First-principles data

[HSE06 (relaxed in HSE06)] H_i in a-Sn-Zn-O (Sn:Zn = 1:2) (remark: a learned potential made the glass; not checked against measurements; some of its traps are shallow in r2SCAN, and may ionise in a larger cell): standard deviation over sites of the energy difference ΔE (hydroxyl adjacent to two trapped electrons minus hydride) at charge -1 = 0.32 eV
[HSE06 (relaxed in HSE06)] H_i in a-In-Sn-O (In:Sn = 1:1) (remark: a learned potential made the glass; not checked against measurements; some of its traps are shallow in r2SCAN, and may ionise in a larger cell): standard deviation over sites of the energy difference ΔE (hydroxyl adjacent to two trapped electrons minus hydride) at charge -1 = 0.55 eV
[r2SCAN meta-GGA] H interstitial in amorphous Al-Sn-Zn-O (Al:Sn:Zn = 1:2:4) (remark: a learned potential made the glass; not checked against measurements; some of its traps are shallow in r2SCAN, and may ionise in a larger cell): standard deviation over sites of the energy difference ΔE (hydroxyl adjacent to two trapped electrons minus hydride) at charge -1 = 0.42 eV